InIr2Sc4 [R-3m], neutral In monovacancy, 49-atom cell by r2SCAN → density of states within about 0.4 eV of the Fermi level 0.613 states/eV per atom
Ga2Ti3N [P4_132] by PET-MAD-S 1.6 (machine-learned potential) → formation energy -0.99 eV/atom
Os3Ag3K3I2Cl16 [P1], far pair by MACE-MPA-0 (machine-learned potential) → interaction energy of the pair (negative for attraction) -0.037 eV
CuIr9V2 [P4/mmm], neutral vanadium-on-Cu antisite defect, 48-atom cell, from the pure elements by PET-OMAD-S (machine-learned potential) → formation energy -2.34 eV
Au6MgBa2Si [R-3m], (10-10) face, 7.8 Å film by HSEsol → work function 3.58 eV
RhSrAs [P2_13], (001) face, 9.7 Å film by optB88-vdW → work function 3.58 eV
La6RhCo2 [P-31m], (11-20) surface, 10.4 Å film by r2SCAN → surface energy 0.83 J/m2
PtMg2SrSi [I4mm] by PET-OMat-S (machine-learned potential) → elastic constant C44 24.14 GPa, Poisson's ratio (Hill average) 0.303, longitudinal speed of sound in a polycrystal 4.149 km/s, transverse speed of sound in a polycrystal 2.206 km/s, elastic Debye temperature 260.0 K
GaCrInF6 [C2] by HSE06 → lattice constant a 5.654 Å, lattice constant b 9.122 Å, lattice constant c 6.013 Å
CuIr4 [I4/m], substitutional Au impurity at the Cu site, 1 in 8 by vdW-DF-cx (remark: doubtful: it includes the strain energy of another functional's geometry) → substitution energy 1.03 eV
IrBa3C3N3 [P6_3/m] by PBEsol → volume 20.9 Å³/atom
ordered CdS0.2Te0.8 [Cm], substitutional Sb impurity at the Te site (site 2 of 2), 1 in 12 by HSE06 → calculated widest gap near the Fermi level 1.088 eV, calculated gap between filled and empty levels 0.000 eV
Al7P5Sb2 [Cm], substitutional Pb impurity at the Al site (site 1 of 7), 1 in 21 by HSE06 (remark: doubtful) → net spin moment of the cell 1 μB
MoCuO4 [Cmcm], (110) face, 9.6 Å film by PBEsol (remark: doubtful: the cells may be in different spin or electronic states, so their differences needn't come from the stated change) → net magnetic moment 0.15 μB/atom
Cr4WSc [F-43m] by HSE06 → density of states within about 0.4 eV of the Fermi level 0.411 states/eV per atom, shear modulus (Hill average) 80.47 GPa, Young's modulus (Hill average) 217.5 GPa, elastic constant C11 317.6 GPa, elastic constant C12 206.6 GPa, elastic constant C44 103.2 GPa
Ba2LaZrO6 [C2/m], neutral Zr-on-Ba antisite, 30-atom cell, from the pure elements by r2SCAN+SOC (remark: doubtful: it includes the strain energy of another functional's geometry) → formation energy -5.34 eV